{"compound": "SnSe2(0001) [P-3m1]/Ca4P2O(001) [I4/mmm] junction", "method": "r2SCAN+rVV10", "work of separation [J/m²]": 0.64, "shortest distance across [Å]": 2.99, "interface dipole [eV]": 1.65}
{"compound": "Ni(001) on rutile-structured SnO2(101)", "method": "r2SCAN+rVV10 with HSE06 band edges", "electron barrier [eV]": -0.06}
{"compound": "TaS2(0001) [P6_3/mmc]/BN(110) [F-43m] junction", "method": "r2SCAN+rVV10", "shortest distance across [Å]": 3.15, "interface dipole [eV]": 0.14}
{"compound": "a-HfO2–Nb3Al interface", "method": "r2SCAN", "remark": "a learned potential made the glass; this method failed a lab check: effective work function on HfO₂", "effective work function [eV]": 3.699}
{"compound": "Bi(0001) on BN(110) (zinc blende type)", "method": "r2SCAN+rVV10 with HSE06 band edges", "electron barrier [eV]": 1.88}
{"compound": "Zn(0001) on rutile-structured SnO2(101)", "method": "r2SCAN+rVV10", "spacing [Å]": 2.27}
{"compound": "NdAlO3(11-20) [R-3c]/TiNiSn(110) [F-43m] junction", "method": "r2SCAN+rVV10", "work of separation [J/m²]": 1.65, "shortest distance across [Å]": 1.90, "interface dipole [eV]": -0.43}
{"compound": "F-43m SiC(110) on Ia-3d Y3Al5O12(110)", "method": "r2SCAN+rVV10", "shortest distance across [Å]": 1.61}